reaction Rh(Me-amd)(CO)2* + O* → Rh(CH3NC(CH3)NCH2)(CO)2* + OH* on Rh(111), Me-amd: N,N'-dimethylacetamidinate
functional: rev-vdW-DF2
remark: this method puts whole depositions too far uphill; a bond is so stretched that an adsorbate may be little more than its pieces; a ligand is bound by another atom than usual
ΔE of reaction with adsorbates at infinite separation: 0.01 eV

gas-phase dissociative electron attachment e⁻ + YH(OMe)2 → YH(OMe)⁻ + OCH3
functional: PBE0-D3(BJ)//ωB97X-D3(BJ)
remark: not checked against measurements
thermodynamic energy threshold E_thr at 0 K: 3.98 eV

elementary step MoO2Br2* → MoO2Br* + Br* on O-covered Mo(110) with 10.7 preadsorbed O atoms per nm², slab cell with a surface area of 1.12 nm²
functional: harmonic transition-state theory on r²SCAN+rVV10//rev-vdW-DF2
remark: the same calculation in rev-vdW-DF2 missed its lab check on clean surfaces' barriers; the layer has a lower arrangement that the search missed; the barrier may be too high, as the path starts above the reactants' lowest state; the layer rearranges into a higher form than its reference, and a lower one may exist
log10 of the unblocked reaction probability per gas-surface encounter at 300 °C (no blocking by the layer): 0.0

methylated amorphous SiO2 with 2.8 Si-CH3/nm² and 1.4 OH/nm² (model of SiOCH), TaCl5 adsorbed on a full inhibitor layer of (dimethylamino)trimethylsilane (bound by SiMe3(NMe2) + H* → SiC3H9* + C2H7N; 0.7 per nm²), in-plane cell area 1.45 nm²
functional: HSE06-D3(BJ)//r²SCAN+rVV10
remark: not checked against measurements; one patch of a glass that a learned potential made; the slab may have a lower form
ΔE_ads for the molecularly adsorbed state (negative = stable): -0.73 eV

gaseous CoCp(NH3), name: ammine(cyclopentadienyl)cobalt
functional: ωB97M-V without VV10//ωB97X-D3(BJ)
permanent dipole moment: 6.30 D

reaction Pt(MeCp)(CH3)3* → Pt(cyclo[C(CH2)CHCHCHCH])(CH3)3* + H* on Si-terminated PtSi(011) (axes b < a < c)
functional: rev-vdW-DF2
remark: this method puts whole depositions too far uphill; a pose with a barely broken bond is lower
ΔE of reaction with adsorbates at infinite separation: -0.86 eV

clean Ru(0001), reaction Hf(MeCp)2Me(OMe) → Hf(MeCp)2(OMe)* + Me* (Hf(MeCp)2Me(OMe) = methoxo(methyl)bis(methylcyclopentadienyl)hafnium) at a full inhibitor layer of butylphosphonic acid (bound by BuPO3H2 → PC4H10O3* + ½ H2; 5.7 per nm²), surface cell area 1.57 nm², p = 10 Pa
functional: transition-state theory on rev-vdW-DF2//r²SCAN+rVV10
remark: not checked against measurements; a surface atom is drawn up, over an unknown barrier; from a constrained structure, not a true saddle; the reference layer relaxed to a lower form; the top may be a constrained point on the way into the layer; with estimated vibrations
log10 of the first-order rate constant for reaction of the adsorbed species, in s⁻¹, at 250 °C: -57.2

c-In2O3, Au dopant on an In site, charge +2, on the In site with 6 O at 2.18 Å, atom: O with 1 Au at 2.03 Å and 3 In at 2.23 to 2.29 Å, 2.0 Å from the defect
functional: PBEsol ΔSCF on r²SCAN geometries
remark: such values missed their lab check
O 1s core-level binding energy shift from the defect-free crystal: 1.30 eV

monoclinic ZrO2 (space group P2_1/c), Si dopant on a Zr site
functional: hybrid DFT (HSE06)
remark: a charge may not be stable; the host's gap may be too narrow
(0/−) level relative to the valence band maximum: 4.73 eV
(0/−) level's depth below the conduction band minimum: 0.54 eV
(−/2−) level relative to the valence band maximum: 4.87 eV
(−/2−) level's depth below the conduction band minimum: 0.39 eV

ZrHfO4 (space group Pc), Cu dopant on a Hf site, net magnetization 3 μB (q = 0), 2 μB (q = -1)
functional: DFT (r2SCAN)
remark: the same atoms are lower as another defect; the spin is unsure; the host also self-traps holes; from an extrapolated curve; such barriers missed their lab check, and real ones can be far lower
classical hole-capture energy barrier from the crossing of the configuration-coordinate curves, initial charge -1: 0.08 eV
Marcus-theory energy barrier to hole capture, initial charge -1: 0.09 eV

gas-phase reaction CH3CHCCCH2 → CH3CCCCH + H2
functional: transition-state theory on r²SCAN-D4//PBE0-D3(BJ) with Lindemann falloff
remark: the same calculation in ωB97M-V missed its lab check on main-group rates
base-10 logarithm of the reaction rate constant in s⁻¹ at 300 °C in N2 at 100 Pa: -16.5

4H-SiC, Cl dopant on a C site next to an O interstitial defect, lowest-energy configuration for each charge state
functional: DD-r²SCAN
remark: not checked against measurements
relaxation volume in charge state 0: 18.8 Å3
formation energy sensitivity to equibiaxial tensile strain in the (001) plane for the defect with charge 0, ∂E_form/∂ε: -501 meV/%
rate of change of the formation energy with uniaxial-stress tensile strain along [100], q = 0, lowest value over orientations: -231 meV/%
strain derivative of the defect formation energy for uniaxial stress along [100] (tensile strain positive), charge state 0, maximum over defect orientations: -137 meV/%

gas-phase ion-pair formation e⁻ + Si(OMe)4 → Si(OMe)3⁺ + OCH3⁻ + e⁻
functional: B2GP-PLYP-D3(BJ)//ωB97X-D3(BJ)
remark: not checked against measurements
thermodynamic energy threshold E_thr at 0 K: 9.79 eV

zinc-blende GaP (space group F-43m), interstitial Ta
functional: hybrid DFT (HSE06)
remark: a lower state may be missing; a further charge may be stable; this method missed its lab check
highest stable charge state: 2 e
lowest thermodynamically stable charge state: -1 e

elementary step CH3CC* → CH2CC* + H* on the Si-terminated (011) surface of IrSi (axes b < a < c)
functional: optB88-vdW//rev-vdW-DF2
remark: not checked against measurements
ΔE of reaction with adsorbates at infinite separation: 0.61 eV

clean Si(100)-p(2×2) with buckled dimers, reaction AlMe2(OiPr) → AlMe(OiPr)* + Me* (dissociative adsorption), in-plane supercell area 1.18 nm²
functional: r²SCAN+rVV10
ΔZPE_ads before reaction: 0.04 eV
ΔZPE of reaction (separated reactants → product): 0.07 eV

the reaction SiH4* + Cl* → SiH3* + HCl* on Si-terminated CoSi2(111)
functional: r²SCAN+rVV10//rev-vdW-DF2
remark: not checked against measurements; an adsorbed state has a lower form, perhaps behind a barrier
ΔE of reaction with adsorbates at infinite separation: 0.07 eV

low-density non-crystalline InGaZnO4 (mass density 5.24 g/cm³), Zn atom (bonded to 4 O; 3.29 Å from the defect) at interstitial H (charge -1; as H on metal; nearest metals Ga at 1.6 Å, Zn at 3.1 Å, Zn at 3.2 Å, Ga at 3.2 Å and Zn at 3.3 Å)
functional: LAK on r²SCAN geometries
remark: such values missed their lab check; a learned potential made the glass; usually not the lowest form at this charge
C_Q (e²qQ/h) of ⁶⁷Zn: -19.3 MHz

a bilayer of α-In2Se3 (fourfold side down) midway between AbBcA BcCaB and AbBcA CaAbC stacking, sites lettered from the bottom, anions in capitals
functional: DFT (LDA)
remark: not checked against measurements; rough, as the gap is nearly or fully closed; a layer's own planes slip at some shifts, so it may keep its form only by symmetry
energy relative to AbBcA BcCaB stacking: 30.72 meV per unit cell
van der Waals gap (distance between facing atomic planes): 2.994 Å
potential step ΔV (upper minus lower vacuum): -2054.6 mV

isolated neutral O–Ba atom pair, lowest state found, V(r)/(Z_1Z_2e²/4πε_0r)
functional: scalar-relativistic r²SCAN
remark: not checked against measurements
Coulomb screening factor for atoms 1.1 Å apart: 0.00615
Coulomb screening factor for atoms 1.2 Å apart: 0.00345
Coulomb screening factor for atoms 1.3 Å apart: 0.00164
Coulomb screening factor for atoms 1.4 Å apart: 0.000409
Coulomb screening factor for atoms 1.5 Å apart: -0.000429
Coulomb screening factor for atoms 1.6 Å apart: -0.00101

transformation of surface-bound Mo(NH2)Br4 into surface-bound Mo(HBr)(NH)Br3 on the Mo/N-terminated (001) facet of β-phase Mo2N
functional: rev-vdW-DF2
TS N···H distance (bond cleavage): 1.73 Å
Br···H distance in the TS geometry (bond making): 1.53 Å
imaginary frequency of the transition state (magnitude, rigid slab): 219 cm^-1
Bader charge on the adsorbate in the transition state (net): -1.21 e
ZPE(TS) − ZPE(reactant state): -0.22 eV

Co in place of one Ir atom 4.4 Å below the Ir(111) surface
functional: rev-vdW-DF2
Δz of Co from the topmost clean-surface atoms (positive outward): -4.42 Å
Co displacement from the ideal lattice site: 0.02 Å
nearest-neighbor Co–Ir distance: 2.69 Å
net charge on cobalt (Bader partitioning): 0.38 e
change in the slab's magnetic moment: 1.0 μB
max. host atom displacement: 0.05 Å

an isolated pair of neutral Be and Cl atoms, lowest electronic state found, relative to the separate atoms
functional: scalar-relativistic ωB97M-V
remark: not checked against measurements
interatomic potential at 0.3 Å: 769.9 eV
interatomic potential at 0.35 Å: 541.3 eV
interatomic potential at 0.4 Å: 388.3 eV
interatomic potential at 0.45 Å: 284.7 eV
interatomic potential at 0.5 Å: 213.8 eV
interatomic potential at 0.6 Å: 129.4 eV

hexagonal GaN, missing Ga atom next to a H interstitial defect, charge -1, spin 1/2, about C1 symmetry, nucleus: Ga with 4 N at 1.92 to 1.95 Å, 1.94 Å from the atom with the most spin
functional: DD-PBE0 on HSE06 geometries
remark: the isotropic part lacks core polarization
⁶⁹Ga isotropic hyperfine coupling: -91.2 MHz
⁶⁹Ga anisotropic hyperfine parameter b (A∥ = a + 2b): 3.34 MHz

2H-MoSe2 (P63/mmc) with P on 6.25% of the Se sites (2.0×10²¹ cm⁻³), bulk layered crystal, periodic array of neutral dopants, at the undoped r2SCAN+rVV10 lattice, no spin-orbit coupling
functional: LAK on r²SCAN+rVV10 geometries
remark: the same calculation in HSE06 missed its lab check
calculated change in Eg on adding as many holes to the undoped host in jellium: 0.002 eV
hole effective mass from the plasma frequency (undoped host in jellium, same p): 1.07 m0
unscreened intraband plasma energy ħω_p of the undoped host cell charged with an equal number of holes in jellium: 1.61 eV

amorphous In-Ga-Zn-O (In:Ga:Zn = 4:2:3), O atom (bonded to 2 In and 2 Ga; 3.43 Å from the defect) at an O vacancy holding one H (charge +1; as H on metal; the missing O was bonded to 3 In; nearest metals In at 2.1 Å, In at 2.2 Å, In at 2.4 Å, In at 3.1 Å and In at 3.2 Å)
functional: DFT (r2SCAN)
remark: not checked against measurements; a learned potential made the glass; without the cell's charged background, about 0.2 eV higher per unit of positive charge; with the core hole its sign may differ
initial-state O 1s binding energy relative to the average for oxygen in the defect-free film: -0.05 eV
initial-state O 1s core-level binding energy shift relative to the same atom in the defect-free structure: 0.05 eV

wurtzite AlN with Lu on 8.33% of the cation sites, (0001) film at +1% biaxial strain, one quasi-random Al44Lu4N48 cell, lowest unconstrained path found for polarization reversal in 48 formula units
functional: DFT (PBEsol)
remark: not checked against measurements
activation barrier for ferroelectric switching: 75.1 meV per formula unit

the reaction tmeda* → CH3N(CH3)CH2CHN(CH3)CH3* + H* on Ni-terminated δ-Ni2Si(100) (axes b < a < c), tmeda: tetramethylethylenediamine
functional: RPBE//rev-vdW-DF2
activation energy (Ea) relative to the adsorbed reactant state: 1.32 eV
ETS relative to the gas-phase reactant: 0.55 eV

hydrogenated amorphous silicon carbonitride (SiCN:H) with 39% H (modelled as Si36N22C28H54), reaction Si-CH3 + HBr → Si-Br + CH4 of one molecule with one Si-CH3 bond, at one 1.86 Å bond picked as typical, with the attacked Si bonded to 2 N and 2 C, and the leaving C to 3 H and 1 Si at angles of 110°, 111° and 112° to the bond, at the transition state
functional: r²SCAN+rVV10
remark: the glass is a bond-switching model
Bader charge on the attacked Si atom: 2.79 e
Bader charge on the leaving C atom: -0.11 e
Bader effective charge of the Br atom originating from the molecule: -0.74 e
transferred-H Bader charge: -0.06 e

HfF4 surface with (100) orientation, reaction Hf* + 4 F* + SiH4(g) → Hf vacancy + HfHF3(g) + SiH3F(g) at a top Hf atom (originally bonded to 6 F), 1.52 nm² slab cell
functional: HSE06-D3(BJ)//r²SCAN+rVV10
remark: r2SCAN+rVV10 missed its lab check on which materials etch
energy of the overall reaction per atom removed: 4.18 eV

gaseous tfac, name: the neutral radical of the trifluoroacetylacetonato ligand
functional: ωB97X-D3(BJ)
zero-point energy: 2.372 eV

isolated neutral Al–Sb atom pair, lowest-energy spin-unrestricted solution found
functional: scalar-relativistic r²SCAN
net number of unpaired spins at a separation of 1.2 Å: 0.00
net number of unpaired spins at a separation of 1.3 Å: 0.00
net number of unpaired spins at a separation of 1.4 Å: 0.00
net number of unpaired spins at a separation of 1.5 Å: 0.00
net number of unpaired spins at a separation of 1.6 Å: 0.00
net number of unpaired spins at a separation of 1.8 Å: 0.00